crystal	space group	case	theory	result
ZrMnSi	P-62m	double counting: fixed, bands: pbesol, kelvin: 600	PBEsol+DMFT at 600 K with a fixed double counting	magnetic ions' share of the states at the poorer edge of the gap by DMFT, taken as 0 if there is no gap or a wide band sets it 0.00 %
trigonal MnSc2HfSe6	P-3m1, no. 164	-	r2SCAN+rVV10	formation energy -1.6 eV per atom